First-principles data

Crystal, Space group, Functional, Remark, ΔE_mix vs. I41/amd TiO2 and I41/amd HfO2 [meV atom⁻¹]
hafnium titanate (HfTiO4), I-4m2, LDA+U, doubtful: it includes the strain energy of another functional's geometry, 24.79